Calculated properties

compound  symmetry  case  functional  remark  result  expt.
tetragonal W2MnB2  P4/mbm, no. 127  -  Meep, on r2SCAN  -  wire-grid polarizer extinction ratio at 248 nm 35.2 dB; WGP transmission T (λ = 248 nm) 45 %  -
monoclinic TlNb12As4Te12  Cm, no. 8  -  r2SCAN+rVV10  -  incompressibility 81 GPa  -
Lu3TaO7  C2221  -  r2SCANh, of the electrons alone, at long wavelengths  -  linear birefringence 0.048; optical index n 2.021  -
monoclinic TlMn2S4  P2/m, no. 10  -  HSE06  without scattering by electrons or spins, k-mesh untested; metallic, and in good metals electrons carry most of the heat; the lattice part leaves out scattering by electrons, so may be too high  lattice thermal conductivity along the a axis at 300 K from the Boltzmann transport equation with HSE06 1.66 W/m-K; lattice thermal conductivity κb at 300 K from HSE06 BTE calculations 3.63 W/m-K; lattice thermal conductivity along the c axis at 300 K (BTE, HSE06) 0.25 W/m-K; isotopically pure mean κL at 300 K (HSE06, BTE) 1.86 W/m-K; lattice thermal conductivity along the most conductive direction at 300 K from the Boltzmann transport equation with HSE06 3.63 W/m-K  -
orthorhombic Ba2Ni3N2  Aea2, no. 41  -  r²SCAN  -  incompressibility 80 GPa  -
Sr9Ni7O21  R-3c  -  r2SCAN+U  -  modulus of rigidity 61 GPa; elastic modulus 157 GPa  -
orthorhombic NiPdSi2  Pmc2_1, no. 26  -  r²SCAN  -  electron–phonon coupling constant times mean square phonon energy in r2SCAN 195 meV²; logarithmic average phonon frequency ω_log in r2SCAN 19.6 meV  -
silver subfluoride (Ag2F)  -  -  phonons alone in r2SCAN, at 300 K  -  r2SCAN electron mean free path at 300 K, including any spin-orbit correction 15.9 nm; r2SCAN electron-phonon resistivity at 300 K, SOC-corrected where applicable 15.25 μΩ-cm  -
MgFe3Cr8O16  P-4m2  -  Boltzmann equation in r2SCAN+U  -  relative contribution of phonon coherences to the lattice thermal conductivity at 300 K (BTE, r2SCAN+U) 3.00 %; r2SCAN+U BTE mode-averaged phonon linewidth normalized by frequency at 300 K 0.80 %  -
hexagonal MgGa2  P6/mmm, no. 191  -  r2SCAN, from the optical spectrum  -  intraband plasma energy ħω_p 9.83 eV  -
spinel ZnIn2O4  Fd-3m  -  r2SCAN, harmonic  -  r2SCAN rms vibrational amplitude of In per Cartesian direction at 298 K 0.0678 Å  -
orthorhombic PrSn2  Cmmm, no. 65  -  r²SCAN  -  modulus of rigidity 31 GPa; elastic modulus 77 GPa  -
scheelite SrWO4  I41/a  -  r²SCAN  -  volumetric mass density 6.33 g/cm^3; decomposition energy ΔEd (compound minus competing phases) -122 meV/atom; E_coh per atom 6.41 eV per atom  density = 6.372 g/cm³ (tetragonal, X-ray)
orthorhombic GeS2  Ibam, no. 72  -  HSE06+D3  -  theoretical Eg 2.9 eV  GeS2 (phase not stated): band gap = 3.4 eV
orthorhombic Hf3SiC  Cmcm, no. 63  element: C  r2SCAN, harmonic  -  r2SCAN rms vibrational amplitude of C per Cartesian direction at 298 K 0.063 Å  -
rhombohedral La6N5  R-3m, no. 166  -  r2SCAN+rVV10  -  formation energy from the elements -1.5 eV per atom  -